Computed values

| Compound | Space group | Case | Functional | Result |
|---|---|---|---|---|
| triclinic Mg2ZnCoF8 | P-1 | applied [100]–[001] shear of +3.38% | PBEsol | maximum atom-resolved spin moment 2.540 μB; strain energy 3.007 meV/atom; shear stress component 2.526 GPa |
| murdochite-type Mg6MnO8 | - | uniaxial strain ∥ [001]: +1%, transverse dimensions constant | HSE06 | maximum atom-resolved spin moment 2.984 μB |